DFT results

When the (001) face of NbP₂ (niobium diphosphide) (C2/m) (terminated by a half layer of P, with Nb beneath) is calculated with r²SCAN, the work function is 4.30 eV.
We ran r²SCAN on the (101) LaNi₂In surface (Pmma) (La-terminated, with Ni beneath) and found that its work function is 2.65 eV.
When the (001) Pt₂PdAl surface (Fmmm) (PtAl-terminated, with PtPd beneath) is calculated with r²SCAN, the work function is 4.97 eV.
When the (100) Sr₂AgZn₇ surface (P-4m2) (SrAgZn₃-terminated, with SrZn₄ beneath) is calculated with r²SCAN, the work function is 3.51 eV.
When the (101) YAu₂ surface (I4/mmm) (Au-terminated, with Y beneath) is calculated with r²SCAN, the work function is 4.47 eV.
When the (02-21) BaGe₇P₁₂ surface (R-3) (terminated by a half layer of Ge, with P beneath) is calculated with r²SCAN, the work function is 5.00 eV.
We ran r²SCAN on the (0001) Sc₅Bi₃S surface (P6₃/mcm) (terminated by ScS (out of Sc₂S), with Sc₃Bi₃ beneath) and found that its work function is 3.32 eV.
When the (001) La₃SnO₂ surface (I4/mmm) (terminated by a half layer of La, with O beneath) is calculated with r²SCAN, the work function is 2.51 eV.
When the (110) Hf₁₃S₂₄ surface (P-1) (Hf-terminated, with 12 S beneath) is calculated with r²SCAN, the work function is 4.11 eV.
We ran r²SCAN on the (010) Na₄AuTl surface (Fmmm) (terminated by a half layer of Na, with Na₂Tl₂ beneath) and found that its work function is 2.59 eV.
When the (210) antiperovskite Y₃AlC surface (Y₂C-terminated, with YAl beneath) is calculated with r²SCAN, the work function is 2.89 eV.
We ran r²SCAN on the (110) Ti₅AlSb₂ surface (I4/mcm) (terminated by 2 Ti, with Sb beneath) and found that its work function is 3.80 eV.
We ran r2SCAN+rVV10 on the (100) surface of Sr3InO (Pm-3m) (ending in SrIn over Sr2O) and found that its work function is 2.91 eV.
When the (100) surface of CuCo2S4 (Fd-3m) (ending in Cu over 2 S) is calculated with r²SCAN, the work function is 4.88 eV.
When the (10-11) Zr₄C₂TeSe surface (P-6m2) (Zr-terminated, with C beneath) is calculated with r²SCAN, the work function is 3.14 eV.
When the (001) RuAl₆ surface (Cmcm) (terminated by a half layer of Al, with 2 Al beneath) is calculated with r²SCAN, the work function is 4.34 eV.